At the HISS level, a Si dangling bond (backed by two Si and one Ge, a model of the Pb1 centre) near the interface of SiO2/Si0.75Ge0.25(001) strained to Si (1.0 Å into the Si0.75Ge0.25 from interface 1, total charge 0, reaction: Si• + H2 → Si-H + H) (remark: one path at one site in one model; the same calculation in HSE06 missed its lab check) shows an EIS relative to neutral DB + H2(g) of 0.12 eV, an ETS − E(DB⁰) − E(H2, gas) of 1.32 eV, an energy of the reaction-path end point relative to the neutral dangling bond and H2 at infinite separation of 1.15 eV and a ΔE_rxn (separated reactants → separated products) of 1.13 eV.